DFT results

| compound | space group | theory | min. optical phonon freq. at Γ (imag. as negative) [cm-1] |
|---|---|---|---|
| YPt2Ge | Pnma | DFT-PBEsol | 51.03 |
| La4YSn3 | I4/mcm | DFT-PBEsol | 45.13 |
| MgYSn₂ | I4/mmm | DFT-PBEsol | 103.5 |
| VAl₁₂ | Im3̄ | DFT-PBEsol | 142.8 |